First-principles data

bare monoclinic HfO2(001), Cl atom (bonded to B) of intact adsorbed BCl3, coverage 0.95 per nm²
functional: PBEsol ΔSCF on r2SCAN+rVV10 geometries
remark: not checked against measurements; the surface is metastable, as it has a lower form; at best metastable, as a reacted form is lower; a bond of the surface opens
Cl 2p3/2 XPS chemical shift referenced to the Cl atom bonded to B in the free BCl3 molecule: -1.92 eV